r2SCAN+SOC run on PbSeO3 (P21/m), holes finished: Seebeck coefficient at 600 K (doping 1e+18 per cm³) = 687 μV/K, Seebeck coefficient at 600 K (doping 1e+19 per cm³) = 488 μV/K, Seebeck coefficient at 600 K (doping 1e+20 per cm³) = 292 μV/K, Seebeck coefficient at 600 K (doping 1e+21 per cm³) = 113 μV/K
HSE06+SOC run on Sb2F7 (P2_1/m), conduction electrons finished: Seebeck coefficient at 600 K (doping 1e+18 per cm³) = -721 μV/K, Seebeck coefficient at 600 K (doping 1e+19 per cm³) = -523 μV/K, Seebeck coefficient at 600 K (doping 1e+20 per cm³) = -325 μV/K, Seebeck coefficient at 600 K (doping 1e+21 per cm³) = -131 μV/K
r2SCAN+SOC run on CsHgBr3 (cesium mercury bromide) (P3_121), hole carriers finished: Seebeck coefficient at 600 K (doping 1e+18 per cm³) = 659 μV/K, Seebeck coefficient at 600 K (doping 1e+19 per cm³) = 461 μV/K, Seebeck coefficient at 600 K (doping 1e+20 per cm³) = 263 μV/K, Seebeck coefficient at 600 K (doping 1e+21 per cm³) = 67 μV/K
r2SCAN+SOC run on Ba2Nb2O7 (barium niobium oxide) (Cmc2_1), conduction electrons finished: Seebeck coefficient at 600 K (doping 1e+18 per cm³) = -670 μV/K, Seebeck coefficient at 600 K (doping 1e+19 per cm³) = -472 μV/K, Seebeck coefficient at 600 K (doping 1e+20 per cm³) = -280 μV/K, Seebeck coefficient at 600 K (doping 1e+21 per cm³) = -120 μV/K
HSE06+SOC run on MgCdSe2 (magnesium cadmium selenide) (Pmc2_1), hole carriers finished: Seebeck coefficient at 600 K (doping 1e+18 per cm³) = 647 μV/K, Seebeck coefficient at 600 K (doping 1e+19 per cm³) = 449 μV/K, Seebeck coefficient at 600 K (doping 1e+20 per cm³) = 256 μV/K, Seebeck coefficient at 600 K (doping 1e+21 per cm³) = 97 μV/K
HSE06+SOC run on Ge2Ta2O7 (Cmc2_1), hole carriers finished: Seebeck coefficient at 600 K (doping 1e+18 per cm³) = 678 μV/K, Seebeck coefficient at 600 K (doping 1e+19 per cm³) = 480 μV/K, Seebeck coefficient at 600 K (doping 1e+20 per cm³) = 284 μV/K, Seebeck coefficient at 600 K (doping 1e+21 per cm³) = 124 μV/K
HSE06+SOC run on YGaF6 (Fm-3m), electrons finished: Seebeck coefficient at 600 K (doping 1e+18 per cm³) = -517 μV/K, Seebeck coefficient at 600 K (doping 1e+19 per cm³) = -320 μV/K, Seebeck coefficient at 600 K (doping 1e+20 per cm³) = -141 μV/K
r2SCAN+SOC run on Tl2HgGeTe4 (I-42m), hole carriers (remark: The undoped crystal's own electrons and holes change the coefficient by 10 μV/K or more up to 10¹⁹ per cm³ at 300 K, up to 10²⁰ at 600 K and up to 10²⁰ at 900 K, and the second set's often at heavier doping and lower temperature too. Those values, of which some even have their sign reversed, hang on the gap, and on giving electrons and holes the same relaxation time. r2SCAN usually makes a gap too narrow. HSE06 gives these bands a gap of 0.32 eV) finished: Seebeck coefficient at 600 K (doping 1e+18 per cm³) = -128 μV/K, Seebeck coefficient at 600 K (doping 1e+19 per cm³) = -34 μV/K, Seebeck coefficient at 600 K (doping 1e+20 per cm³) = 133 μV/K, Seebeck coefficient at 600 K (doping 1e+21 per cm³) = 77 μV/K
HSE06+SOC run on Al(OH)2Br·2H2O (C2/c), holes (remark: The holes are so heavy that they may hop rather than move in bands, which the calculation assumes) finished: Seebeck coefficient at 600 K (doping 1e+18 per cm³) = 828 μV/K, Seebeck coefficient at 600 K (doping 1e+19 per cm³) = 630 μV/K, Seebeck coefficient at 600 K (doping 1e+20 per cm³) = 431 μV/K, Seebeck coefficient at 600 K (doping 1e+21 per cm³) = 235 μV/K
r2SCAN+SOC run on β-LiAl (Fd-3m), holes (remark: The undoped crystal's own electrons and holes change the coefficient by 10 μV/K or more up to 10²⁰ per cm³ at 300 K, up to 10²¹ at 600 K and up to 10²¹ at 900 K, and the second set's often at heavier doping and lower temperature too. Those values, of which some even have their sign reversed, hang on the overlap, and on giving electrons and holes the same relaxation time. r2SCAN can close a real gap. HSE06 gives these bands no gap) finished: Seebeck coefficient at 600 K (doping 1e+18 per cm³) = -24 μV/K, Seebeck coefficient at 600 K (doping 1e+19 per cm³) = -23 μV/K, Seebeck coefficient at 600 K (doping 1e+20 per cm³) = -20 μV/K, Seebeck coefficient at 600 K (doping 1e+21 per cm³) = 20 μV/K
HSE06+SOC run on Y3MgAlS7 (yttrium magnesium aluminum sulfide) (P6_3), hole carriers finished: Seebeck coefficient at 600 K (doping 1e+18 per cm³) = 620 μV/K, Seebeck coefficient at 600 K (doping 1e+19 per cm³) = 423 μV/K, Seebeck coefficient at 600 K (doping 1e+20 per cm³) = 236 μV/K, Seebeck coefficient at 600 K (doping 1e+21 per cm³) = 79 μV/K
r2SCAN+SOC run on BeCdSn2As4 (beryllium cadmium tin arsenide) (I-4), conduction electrons (remark: The undoped crystal's own electrons and holes change the coefficient by 10 μV/K or more up to 10¹⁸ per cm³ at 900 K, and the second set's often at heavier doping and lower temperature too. Those values hang on the gap, and on giving electrons and holes the same relaxation time. r2SCAN usually makes a gap too narrow. HSE06 gives these bands a gap of 0.77 eV) finished: Seebeck coefficient at 600 K (doping 1e+18 per cm³) = -330 μV/K, Seebeck coefficient at 600 K (doping 1e+19 per cm³) = -202 μV/K, Seebeck coefficient at 600 K (doping 1e+20 per cm³) = -109 μV/K
r2SCAN+SOC run on YAgOTe (P4/nmm), conduction electrons finished: Seebeck coefficient at 600 K (doping 1e+18 per cm³) = -731 μV/K, Seebeck coefficient at 600 K (doping 1e+19 per cm³) = -533 μV/K, Seebeck coefficient at 600 K (doping 1e+20 per cm³) = -339 μV/K, Seebeck coefficient at 600 K (doping 1e+21 per cm³) = -159 μV/K
r2SCAN+SOC run on BiAlO3 (bismuth aluminum oxide) (Pcca), conduction electrons finished: Seebeck coefficient at 600 K (doping 1e+18 per cm³) = -478 μV/K, Seebeck coefficient at 600 K (doping 1e+19 per cm³) = -283 μV/K, Seebeck coefficient at 600 K (doping 1e+20 per cm³) = -114 μV/K
r2SCAN+SOC run on BaMg2Se3 (barium magnesium selenide) (Immm), hole carriers finished: Seebeck coefficient at 600 K (doping 1e+18 per cm³) = 518 μV/K, Seebeck coefficient at 600 K (doping 1e+19 per cm³) = 323 μV/K, Seebeck coefficient at 600 K (doping 1e+20 per cm³) = 158 μV/K, Seebeck coefficient at 600 K (doping 1e+21 per cm³) = 120 μV/K
r2SCAN+SOC run on Na2HPO4·H2O (P-1), electrons finished: Seebeck coefficient at 600 K (doping 1e+18 per cm³) = -495 μV/K, Seebeck coefficient at 600 K (doping 1e+19 per cm³) = -300 μV/K, Seebeck coefficient at 600 K (doping 1e+20 per cm³) = -125 μV/K